| formula | theory | remark | result |
|---|---|---|---|
| single Sn adatom at a close-packed step on the V(110) surface | transition-state theory on PBEsol | the same calculation in r2SCAN+rVV10 missed its lab check on barriers; only a scale, as the barrier is under 3 kT | adatom jump rate per path on the terrace at 100 °C 8.1e+10 s⁻¹; adatom jump rate per path on the terrace at 250 °C 1.7e+11 s⁻¹; adatom jump rate per path on the terrace at 400 °C 2.5e+11 s⁻¹ |
| isolated Zr atom adsorbed at the B-type ledge of Al(111) (triangular microfacet geometry) | transition-state theory on RPBE with r²SCAN+rVV10's prefactor | the same calculation in r2SCAN+rVV10 missed its lab check on barriers; the adatom is metastable, as it's lower once it enters or rearranges the surface; the prefactor is assumed, and may be tenfold off | adatom jump rate per path on the terrace at 25 °C 1.3e+09 s⁻¹; adatom jump rate per path on the terrace at 100 °C 5.6e+09 s⁻¹; adatom jump rate per path on the terrace at 250 °C 3e+10 s⁻¹; adatom jump rate per path on the terrace at 400 °C 7.7e+10 s⁻¹ |
| isolated Mo adatom on Ag(111) at an A step (square microfacet) | transition-state theory on r²SCAN+rVV10 | this method missed its lab check on barriers; the adatom is metastable, as it's lower once it enters or rearranges the surface; only a scale, as the barrier is under 3 kT | adatom jump rate per path on the terrace at 25 °C 1.7e+11 s⁻¹; adatom jump rate per path on the terrace at 100 °C 2.5e+11 s⁻¹; adatom jump rate per path on the terrace at 250 °C 3.8e+11 s⁻¹; adatom jump rate per path on the terrace at 400 °C 4.9e+11 s⁻¹ |
| a single Zr adatom at an A step (with a square microfacet) of Ni(111) | transition-state theory on RPBE | the same calculation in r2SCAN+rVV10 missed its lab check on barriers; only a scale, as the barrier is under 3 kT | adatom jump rate per path on the terrace at 100 °C 1.3e+11 s⁻¹; adatom jump rate per path on the terrace at 250 °C 3e+11 s⁻¹; adatom jump rate per path on the terrace at 400 °C 4.6e+11 s⁻¹ |
| a single Ag adatom at a B step (with a triangular microfacet) of Pd(111) | transition-state theory on r²SCAN+rVV10 with PBEsol's prefactor | this method missed its lab check on barriers; the slab's magnetism may be an artefact | adatom jump rate per path on the terrace at 25 °C 6.7e+10 s⁻¹ |
| isolated Ru adatom on Hf(0001) at an A step (square microfacet) | transition-state theory on PBEsol | the same calculation in r2SCAN+rVV10 missed its lab check on barriers | adatom jump rate per path on the terrace at 25 °C 370000 s⁻¹; adatom jump rate per path on the terrace at 100 °C 9.1e+06 s⁻¹; adatom jump rate per path on the terrace at 250 °C 3.5e+08 s⁻¹; adatom jump rate per path on the terrace at 400 °C 2.7e+09 s⁻¹ |
| single Ni adatom at a close-packed step on the Pt(100) surface | transition-state theory on r²SCAN+rVV10 | this method missed its lab check on barriers | adatom jump rate per path on the terrace at 25 °C 0.00030 s⁻¹; adatom jump rate per path on the terrace at 100 °C 0.52 s⁻¹; adatom jump rate per path on the terrace at 250 °C 2600 s⁻¹; adatom jump rate per path on the terrace at 400 °C 290000 s⁻¹ |
| a single Sn adatom at a B step (with a triangular microfacet) of Rh(111) | transition-state theory on PBEsol | the same calculation in r2SCAN+rVV10 missed its lab check on barriers | adatom jump rate per path on the terrace at 25 °C 9.3e+09 s⁻¹; adatom jump rate per path on the terrace at 100 °C 2.6e+10 s⁻¹ |
| isolated Sn adatom on Os(0001) at an A step (square microfacet) | transition-state theory on PBEsol with r²SCAN+rVV10's prefactor | the same calculation in r2SCAN+rVV10 missed its lab check on barriers; only a scale, as the barrier is under 3 kT | adatom jump rate per path on the terrace at 250 °C 1.1e+11 s⁻¹; adatom jump rate per path on the terrace at 400 °C 1.9e+11 s⁻¹ |
| isolated Mn atom adsorbed at the B-type ledge of Ru(0001) (triangular microfacet geometry) | transition-state theory on PBEsol | the same calculation in r2SCAN+rVV10 missed its lab check on barriers; the search for paths was incomplete; a saddle lies slightly off the traced path | adatom jump rate per path on the terrace at 25 °C 8.7e+08 s⁻¹; adatom jump rate per path on the terrace at 100 °C 4.3e+09 s⁻¹; adatom jump rate per path on the terrace at 250 °C 2.7e+10 s⁻¹; adatom jump rate per path on the terrace at 400 °C 7.4e+10 s⁻¹ |
| a single In adatom at a close-packed step of Mo(110) | transition-state theory on r²SCAN+rVV10 | this method missed its lab check on barriers; the slab's magnetism may be an artefact | adatom jump rate per path on the terrace at 25 °C 3.6e+07 s⁻¹; adatom jump rate per path on the terrace at 100 °C 3.2e+08 s⁻¹; adatom jump rate per path on the terrace at 250 °C 3.8e+09 s⁻¹; adatom jump rate per path on the terrace at 400 °C 1.5e+10 s⁻¹ |
| a single Ni adatom at a B step (with a triangular microfacet) of Mg(0001) | transition-state theory on r²SCAN+rVV10 | this method missed its lab check on barriers; the adatom is metastable, as it's lower once it enters or rearranges the surface; only a scale, as the barrier is under 3 kT | adatom jump rate per path on the terrace at 250 °C 2.7e+11 s⁻¹; adatom jump rate per path on the terrace at 400 °C 4.6e+11 s⁻¹ |
| isolated Cu adatom on Zn(0001) at an A step (square microfacet) | transition-state theory on RPBE with r²SCAN+rVV10's prefactor | the same calculation in r2SCAN+rVV10 missed its lab check on barriers; the adatom is metastable, as it's lower once it enters or rearranges the surface; only a scale, as the barrier is under 3 kT | adatom jump rate per path on the terrace at 25 °C 1.4e+12 s⁻¹; adatom jump rate per path on the terrace at 100 °C 1.6e+12 s⁻¹; adatom jump rate per path on the terrace at 250 °C 1.8e+12 s⁻¹; adatom jump rate per path on the terrace at 400 °C 1.9e+12 s⁻¹ |
| isolated Al adatom on Au(111) at an A step (square microfacet) | transition-state theory on PBEsol with r²SCAN+rVV10's prefactor | the same calculation in r2SCAN+rVV10 missed its lab check on barriers; the adatom is metastable, as it's lower once it enters or rearranges the surface; only a scale, as the barrier is under 3 kT | adatom jump rate per path on the terrace at 100 °C 2.5e+11 s⁻¹; adatom jump rate per path on the terrace at 250 °C 5.4e+11 s⁻¹; adatom jump rate per path on the terrace at 400 °C 8.3e+11 s⁻¹ |
| isolated Cr atom adsorbed at the B-type ledge of Cu(111) (triangular microfacet geometry) | transition-state theory on PBEsol with r²SCAN+rVV10's prefactor | the same calculation in r2SCAN+rVV10 missed its lab check on barriers; only a scale, as the barrier is under 3 kT | adatom jump rate per path on the terrace at 25 °C 5.8e+11 s⁻¹; adatom jump rate per path on the terrace at 100 °C 7.1e+11 s⁻¹; adatom jump rate per path on the terrace at 250 °C 8.9e+11 s⁻¹; adatom jump rate per path on the terrace at 400 °C 1e+12 s⁻¹ |